Simulation summary

PBE+D3(BJ) gives an isolated sheet of SnCdS2 (R3m, No. 160) (3 layers thick) a calculated band gap of 0.00 eV.
DFT-PBE gives a neutral O vacancy (next to 3 Mg and 3 Zn) in Mg3ZnO4 (R-3m) (32-atom cell, from the pure elements) a defect formation energy of 5.05 eV.